Simulation summary

Formula & Case & Method & Remark & Result \\
\hline
low-density non-crystalline InGaZnO$_4$ (mass density 4.75 g/cm³) & H atom (neighbours Ga at 1.66 Å (which has 3 O), In at 1.98 Å (3 O); nearest O at 2.77 and 2.80 Å) at an O vacancy holding one H (charge 0; as H on metal; the missing O was bonded to 2 In and 1 Ga; nearest metals Ga at 1.8 Å, In at 2.0 Å, In at 3.0 Å, Zn at 3.1 Å and In at 3.8 Å) & LAK on r2SCAN geometries & not checked against measurements; a learned potential made the glass; this form is never the stable one in HSE06 & one-third of the trace of the ¹H hyperfine tensor 6.3 MHz; principal hyperfine parameter A$_{ii}$ of ¹H (smallest in magnitude) 4.6 MHz; second-strongest principal hyperfine coupling to the hydrogen-1 nucleus 4.7 MHz; A$_{max}$(¹H) (hyperfine principal value of largest magnitude) 9.5 MHz \\
amorphous phase of In-Ga-Zn-O with 1:4:1 cation stoichiometry & H atom (nearest O at 0.995 and 2.49 Å; its O has Zn at 1.89 Å (which has 4 O), Ga at 2.03 Å (5 O), Ga at 2.29 Å (5 O)) at interstitial H (charge 0; as a hydroxyl; nearest metals Ga at 2.1 Å, Ga at 2.4 Å, Zn at 2.4 Å, Ga at 2.6 Å and Ga at 3.3 Å) & HSE06 on r2SCAN geometries & not checked against measurements; a learned potential made the glass; it may ionize in a larger cell; this form is never the stable one in HSE06 & one-third of the trace of the ¹H hyperfine tensor -13.6 MHz; principal hyperfine parameter A$_{ii}$ of ¹H (smallest in magnitude) 37.0 MHz; second-strongest principal hyperfine coupling to the hydrogen-1 nucleus -38.8 MHz; A$_{max}$(¹H) (hyperfine principal value of largest magnitude) -39.1 MHz \\
In-Zn-O in the amorphous phase (In:Zn at. ratio 1:2) & H atom (neighbours Zn at 2.16 Å (which has 5 O); nearest O at 2.24 and 2.46 Å) with the most spin in its sphere at interstitial H (charge 0; as H on metal; nearest metals Zn at 2.2 Å, In at 2.5 Å, In at 2.6 Å, In at 2.9 Å and Zn at 3.0 Å) & HSE06 on r2SCAN geometries & a learned potential made the glass; the structure isn't a minimum in HSE06; this form is never the stable one in HSE06 & one-third of the trace of the ¹H hyperfine tensor 1210 MHz; principal hyperfine parameter A$_{ii}$ of ¹H (smallest in magnitude) 1205 MHz; second-strongest principal hyperfine coupling to the hydrogen-1 nucleus 1212 MHz; A$_{max}$(¹H) (hyperfine principal value of largest magnitude) 1214 MHz \\
amorphous phase of In-Ga-Zn-O with 1:1:2 cation stoichiometry & H that isn't a hydroxyl's at interstitial H (charge 0; with a neutral H atom or a hole on O) & r²SCAN & a learned potential made the glass; such forms are almost never the stable ones; some sites aren't minima in HSE06; most sites ionize in HSE06 & isotropic part of the hydrogen-1 hyperfine tensor averaged over 10 sites 758 MHz; minimum isotropic ¹H HFCC across 10 sites 248 MHz; isotropic part of the ¹H hyperfine tensor (highest value among 10 sites) 1076 MHz; 1σ width of the distribution of ¹H isotropic hyperfine couplings over 10 sites 236 MHz; isotropic ¹H hyperfine coupling (mean over the 3 sites where it's bonded to 1 Zn) 1011 MHz; isotropic ¹H hyperfine coupling (mean over the 4 sites where it's bonded to 2 Zn) 702 MHz \\
Ga-Zn-O in the amorphous phase (Ga:Zn at. ratio 1:2) & H atom (nearest O at 0.977 and 2.46 Å; its O has Ga at 1.91 Å (which has 4 O), Zn at 1.99 Å (4 O), Zn at 2.46 Å (5 O)) at interstitial H (charge 0; as a hydroxyl; nearest metals Ga at 2.4 Å, Zn at 2.5 Å, Ga at 2.6 Å, Zn at 2.7 Å and Zn at 2.8 Å) & LAK on r2SCAN geometries & not checked against measurements; a learned potential made the glass; this form is never the stable one in HSE06 & one-third of the trace of the ¹H hyperfine tensor -10.7 MHz; principal hyperfine parameter A$_{ii}$ of ¹H (smallest in magnitude) 3.9 MHz; second-strongest principal hyperfine coupling to the hydrogen-1 nucleus -13.9 MHz; A$_{max}$(¹H) (hyperfine principal value of largest magnitude) -22.1 MHz \\
amorphous In-Ga-Zn oxide (In:Ga:Zn = 4:1:1) & H atom (neighbours In at 1.86 Å (which has 5 O), In at 1.90 Å (5 O); nearest O at 2.35 and 2.46 Å) at an O vacancy holding one H (charge 0; as H on metal; the missing O was bonded to 3 In and 1 Ga; nearest metals In at 1.8 Å, In at 1.9 Å, In at 2.5 Å, In at 3.3 Å and In at 3.4 Å) & r²SCAN & not checked against measurements; a learned potential made the glass; it may ionize in a larger cell; this form is never the stable one in HSE06 & one-third of the trace of the ¹H hyperfine tensor 17.8 MHz; principal hyperfine parameter A$_{ii}$ of ¹H (smallest in magnitude) 16.6 MHz; second-strongest principal hyperfine coupling to the hydrogen-1 nucleus 17.2 MHz; A$_{max}$(¹H) (hyperfine principal value of largest magnitude) 19.5 MHz \\
amorphous phase of In-Ga-Zn-O with 2:1:2 cation stoichiometry & H atom (neighbours Zn at 1.75 Å (which has 4 O), Zn at 1.82 Å (3 O); nearest O at 2.33 and 2.44 Å) with the most spin in its sphere at interstitial H (charge 0; as H on metal; nearest metals Zn at 1.7 Å, Zn at 1.8 Å, In at 2.9 Å, In at 3.3 Å and In at 3.5 Å) & HSE06 on r2SCAN geometries & a learned potential made the glass; the structure isn't a minimum in HSE06; this form is never the stable one in HSE06 & one-third of the trace of the ¹H hyperfine tensor 866 MHz; principal hyperfine parameter A$_{ii}$ of ¹H (smallest in magnitude) 863 MHz; second-strongest principal hyperfine coupling to the hydrogen-1 nucleus 865 MHz; A$_{max}$(¹H) (hyperfine principal value of largest magnitude) 870 MHz \\
In-Zn-O in the amorphous phase (In:Zn at. ratio 1:1) & H atom (neighbours Zn at 1.66 Å (which has 4 O), In at 2.22 Å (5 O); nearest O at 2.16 and 2.45 Å) with the most spin in its sphere at interstitial H (charge 0; as H on metal; nearest metals Zn at 1.7 Å, In at 2.2 Å, Zn at 2.3 Å, In at 2.6 Å and Zn at 2.9 Å) & HSE06 on r2SCAN geometries & a learned potential made the glass; the structure isn't a minimum in HSE06; this form is never the stable one in HSE06 & one-third of the trace of the ¹H hyperfine tensor 774 MHz; principal hyperfine parameter A$_{ii}$ of ¹H (smallest in magnitude) 771 MHz; second-strongest principal hyperfine coupling to the hydrogen-1 nucleus 774 MHz; A$_{max}$(¹H) (hyperfine principal value of largest magnitude) 776 MHz \\
Ga-Zn-O in the amorphous phase (Ga:Zn at. ratio 1:1) & H atom (neighbours Zn at 1.76 Å (which has 4 O); nearest O at 2.22 and 2.44 Å) with the most spin in its sphere at interstitial H (charge 0; as H on metal; nearest metals Zn at 1.8 Å, Ga at 2.6 Å, Ga at 2.7 Å, Ga at 2.8 Å and Ga at 2.9 Å) & LAK on r2SCAN geometries & a learned potential made the glass; this form is never the stable one in HSE06 & one-third of the trace of the ¹H hyperfine tensor 1082 MHz; principal hyperfine parameter A$_{ii}$ of ¹H (smallest in magnitude) 1077 MHz; second-strongest principal hyperfine coupling to the hydrogen-1 nucleus 1083 MHz; A$_{max}$(¹H) (hyperfine principal value of largest magnitude) 1085 MHz \\
In-Zn-O in the amorphous phase (In:Zn at. ratio 1:5) & H atom (neighbours Zn at 1.71 Å (which has 3 O), Zn at 1.72 Å (4 O); nearest O at 2.35 and 2.70 Å) at an O vacancy holding two H (charge +1; as two H on metals; the missing O was bonded to 4 Zn; nearest metals Zn at 1.8 Å, Zn at 1.9 Å, Zn at 2.3 Å, Zn at 2.4 Å and Zn at 3.1 Å) & r²SCAN & a learned potential made the glass; the structure isn't a minimum in HSE06; this form is never the stable one in HSE06 & one-third of the trace of the ¹H hyperfine tensor 463 MHz; principal hyperfine parameter A$_{ii}$ of ¹H (smallest in magnitude) 462 MHz; second-strongest principal hyperfine coupling to the hydrogen-1 nucleus 462 MHz; A$_{max}$(¹H) (hyperfine principal value of largest magnitude) 466 MHz \\
amorphous Ga-Zn oxide (Ga:Zn = 5:1) & H atom (neighbours Ga at 1.62 Å (which has 3 O), Zn at 1.79 Å (3 O); nearest O at 2.58 and 2.61 Å) at an O vacancy holding one H (charge 0; as H on metal; the missing O was bonded to 2 Ga and 1 Zn; nearest metals Ga at 1.8 Å, Ga at 2.0 Å, Zn at 2.4 Å, Ga at 3.1 Å and Ga at 3.1 Å) & LAK on r2SCAN geometries & not checked against measurements; a learned potential made the glass; this form is never the stable one in HSE06 & one-third of the trace of the ¹H hyperfine tensor 6.9 MHz; principal hyperfine parameter A$_{ii}$ of ¹H (smallest in magnitude) 4.7 MHz; second-strongest principal hyperfine coupling to the hydrogen-1 nucleus 5.6 MHz; A$_{max}$(¹H) (hyperfine principal value of largest magnitude) 10.5 MHz \\
amorphous In-Ga-Zn oxide (In:Ga:Zn = 5:1:6) & H atom (neighbours Zn at 1.74 Å (which has 4 O); nearest O at 2.26 and 2.46 Å) at interstitial H (charge 0; as H on metal; nearest metals Zn at 1.7 Å, In at 2.5 Å, Zn at 3.1 Å, In at 3.1 Å and In at 3.3 Å) & LAK on r2SCAN geometries & a learned potential made the glass; the structure isn't a minimum in HSE06; this form is never the stable one in HSE06 & one-third of the trace of the ¹H hyperfine tensor 797 MHz; principal hyperfine parameter A$_{ii}$ of ¹H (smallest in magnitude) 794 MHz; second-strongest principal hyperfine coupling to the hydrogen-1 nucleus 796 MHz; A$_{max}$(¹H) (hyperfine principal value of largest magnitude) 800 MHz \\
amorphous In-Ga-Zn oxide (In:Ga:Zn = 1:3:6) & H atom (neighbours Zn at 1.79 Å (which has 5 O); nearest O at 2.39 and 2.60 Å) with the most spin in its sphere at interstitial H (charge 0; as H on metal; nearest metals Zn at 1.8 Å, Ga at 2.8 Å, Zn at 2.9 Å, Zn at 3.0 Å and Zn at 3.2 Å) & LAK on r2SCAN geometries & a learned potential made the glass; the structure isn't a minimum in HSE06; this form is never the stable one in HSE06 & one-third of the trace of the ¹H hyperfine tensor 1140 MHz; principal hyperfine parameter A$_{ii}$ of ¹H (smallest in magnitude) 1138 MHz; second-strongest principal hyperfine coupling to the hydrogen-1 nucleus 1140 MHz; A$_{max}$(¹H) (hyperfine principal value of largest magnitude) 1142 MHz \\
amorphous Ga$_2$O$_3$ & H atom (neighbours Ga at 1.58 Å (which has 3 O); nearest O at 2.54 and 2.59 Å) at an O vacancy holding two H (charge +1; as one H on metal and a hydroxyl; the missing O was bonded to 3 Ga; nearest metals Ga at 2.0 Å, Ga at 2.2 Å, Ga at 2.6 Å, Ga at 2.7 Å and Ga at 2.9 Å) & HSE06 on r2SCAN geometries & not checked against measurements; a learned potential made the glass; this form is never the stable one in HSE06 & one-third of the trace of the ¹H hyperfine tensor 17.5 MHz; principal hyperfine parameter A$_{ii}$ of ¹H (smallest in magnitude) 15.3 MHz; second-strongest principal hyperfine coupling to the hydrogen-1 nucleus 15.5 MHz; A$_{max}$(¹H) (hyperfine principal value of largest magnitude) 21.8 MHz \\
In-Zn-O in the amorphous phase (In:Zn at. ratio 1:3) & H atom (neighbours In at 1.83 Å (which has 4 O), Zn at 1.86 Å (3 O); nearest O at 2.56 and 2.76 Å) at an O vacancy holding two H (charge +1; as two H on metals; the missing O was bonded to 1 In and 3 Zn; nearest metals In at 1.9 Å, Zn at 2.1 Å, Zn at 2.2 Å, Zn at 2.4 Å and In at 3.3 Å) & HSE06 on r2SCAN geometries & a learned potential made the glass; the structure isn't a minimum in HSE06; this form is never the stable one in HSE06 & one-third of the trace of the ¹H hyperfine tensor 11.6 MHz; principal hyperfine parameter A$_{ii}$ of ¹H (smallest in magnitude) 9.5 MHz; second-strongest principal hyperfine coupling to the hydrogen-1 nucleus 9.8 MHz; A$_{max}$(¹H) (hyperfine principal value of largest magnitude) 15.3 MHz \\
amorphous Ga-Zn oxide (Ga:Zn = 2:1) & H atom (neighbours Ga at 1.62 Å (which has 3 O), Ga at 1.75 Å (4 O); nearest O at 2.53 and 2.58 Å) at an O vacancy holding one H (charge 0; as H on metal; the missing O was bonded to 2 Ga and 1 Zn; nearest metals Ga at 1.6 Å, Ga at 1.8 Å, Zn at 2.1 Å, Ga at 3.2 Å and Ga at 3.3 Å) & HSE06 on r2SCAN geometries & not checked against measurements; a learned potential made the glass; this form is never the stable one in HSE06 & one-third of the trace of the ¹H hyperfine tensor 1.1 MHz; principal hyperfine parameter A$_{ii}$ of ¹H (smallest in magnitude) 0.1 MHz; second-strongest principal hyperfine coupling to the hydrogen-1 nucleus 0.5 MHz; A$_{max}$(¹H) (hyperfine principal value of largest magnitude) 2.6 MHz \\
amorphous phase of In-Ga-Zn-O with 1:1:4 cation stoichiometry & H atom (neighbours Zn at 1.77 Å (which has 4 O), In at 1.94 Å (4 O), Zn at 1.95 Å (3 O); nearest O at 2.54 and 2.61 Å) at an O vacancy holding two H (charge +1; as two H on metals; the missing O was bonded to 2 In and 2 Zn; nearest metals Zn at 2.0 Å, In at 2.0 Å, Zn at 2.2 Å, In at 2.9 Å and Ga at 3.0 Å) & HSE06 on r2SCAN geometries & a learned potential made the glass; the structure isn't a minimum in HSE06; this form is never the stable one in HSE06 & one-third of the trace of the ¹H hyperfine tensor 64.4 MHz; principal hyperfine parameter A$_{ii}$ of ¹H (smallest in magnitude) 61.6 MHz; second-strongest principal hyperfine coupling to the hydrogen-1 nucleus 62.6 MHz; A$_{max}$(¹H) (hyperfine principal value of largest magnitude) 69.0 MHz \\
amorphous phase of In-Ga-Zn-O with 1:3:2 cation stoichiometry & H atom (neighbours Ga at 1.64 Å (which has 3 O), Ga at 1.97 Å (3 O); nearest O at 2.78 and 2.81 Å) at an O vacancy holding one H (charge 0; as H on metal; the missing O was bonded to 3 Ga; nearest metals Ga at 1.8 Å, Ga at 1.8 Å, Ga at 2.0 Å, Ga at 3.5 Å and Zn at 3.5 Å) & LAK on r2SCAN geometries & not checked against measurements; a learned potential made the glass; it may ionize in a larger cell; this form is never the stable one in HSE06 & one-third of the trace of the ¹H hyperfine tensor 70 MHz; principal hyperfine parameter A$_{ii}$ of ¹H (smallest in magnitude) 57.0 MHz; second-strongest principal hyperfine coupling to the hydrogen-1 nucleus 57.0 MHz; A$_{max}$(¹H) (hyperfine principal value of largest magnitude) 97.0 MHz \\
amorphous phase of In-Ga-Zn-O with 2:1:1 cation stoichiometry & H that isn't a hydroxyl's at an O vacancy holding one H (charge 0; with one electron trapped on metals) & r²SCAN & not checked against measurements; a learned potential made the glass; such forms are almost never the stable ones; some sites may ionize in a larger cell; some sites ionize in HSE06 & isotropic part of the hydrogen-1 hyperfine tensor averaged over 4 sites 89 MHz; minimum isotropic ¹H HFCC across 4 sites 11 MHz; isotropic part of the ¹H hyperfine tensor (highest value among 4 sites) 238 MHz; 1σ width of the distribution of ¹H isotropic hyperfine couplings over 4 sites 106 MHz \\
Ga-Zn-O in the amorphous phase (Ga:Zn at. ratio 1:5) & H atom (neighbours Ga at 1.70 Å (which has 3 O), Ga at 1.73 Å (3 O); nearest O at 2.65 and 2.68 Å) at an O vacancy holding one H (charge 0; as H on metal; the missing O was bonded to 2 Ga and 1 Zn; nearest metals Ga at 1.9 Å, Ga at 2.0 Å, Ga at 2.5 Å, Zn at 2.5 Å and Zn at 3.1 Å) & LAK on r2SCAN geometries & not checked against measurements; a learned potential made the glass; this form is never the stable one in HSE06 & one-third of the trace of the ¹H hyperfine tensor 23.8 MHz; principal hyperfine parameter A$_{ii}$ of ¹H (smallest in magnitude) 20.5 MHz; second-strongest principal hyperfine coupling to the hydrogen-1 nucleus 21.6 MHz; A$_{max}$(¹H) (hyperfine principal value of largest magnitude) 29.3 MHz \\
amorphous phase of In-Ga-Zn-O with 1:2:1 cation stoichiometry & H atom (neighbours Zn at 1.70 Å (which has 4 O); nearest O at 2.33 and 2.47 Å) with the most spin in its sphere at interstitial H (charge 0; as H on metal; nearest metals Zn at 1.7 Å, Ga at 2.5 Å, Ga at 2.8 Å, Ga at 2.9 Å and In at 2.9 Å) & r²SCAN & a learned potential made the glass; this form is never the stable one in HSE06 & one-third of the trace of the ¹H hyperfine tensor 1009 MHz; principal hyperfine parameter A$_{ii}$ of ¹H (smallest in magnitude) 1007 MHz; second-strongest principal hyperfine coupling to the hydrogen-1 nucleus 1009 MHz; A$_{max}$(¹H) (hyperfine principal value of largest magnitude) 1011 MHz \\
In-Ga-O in the amorphous phase (In:Ga at. ratio 1:5) & H that isn't a hydroxyl's at an O vacancy holding one H (charge 0; with one electron trapped on metals) & LAK on r2SCAN geometries & not checked against measurements; a learned potential made the glass; such forms are almost never the stable ones; some sites may ionize in a larger cell; some sites aren't minima in HSE06 & isotropic part of the hydrogen-1 hyperfine tensor averaged over 13 sites 45 MHz; minimum isotropic ¹H HFCC across 13 sites 6 MHz; isotropic part of the ¹H hyperfine tensor (highest value among 13 sites) 159 MHz; 1σ width of the distribution of ¹H isotropic hyperfine couplings over 13 sites 46 MHz; isotropic ¹H hyperfine coupling (mean over the 7 sites where it's bonded to 2 Ga) 21 MHz; isotropic ¹H hyperfine coupling (mean over the 4 sites where it's bonded to 1 In and 1 Ga) 75 MHz \\
In-Ga-O in the amorphous phase (In:Ga at. ratio 1:1) & H atom (nearest O at 0.968 and 2.16 Å; its O has Ga at 2.15 Å (which has 5 O), Ga at 2.17 Å (5 O), In at 2.31 Å (5 O)) at interstitial H (charge 0; as a hydroxyl; nearest metals Ga at 2.4 Å, Ga at 2.6 Å, In at 2.7 Å, In at 2.8 Å and Ga at 2.8 Å) & r²SCAN & not checked against measurements; a learned potential made the glass; this form is never the stable one in HSE06 & one-third of the trace of the ¹H hyperfine tensor -6 MHz; principal hyperfine parameter A$_{ii}$ of ¹H (smallest in magnitude) 1.2 MHz; second-strongest principal hyperfine coupling to the hydrogen-1 nucleus -4.1 MHz; A$_{max}$(¹H) (hyperfine principal value of largest magnitude) -15.1 MHz \\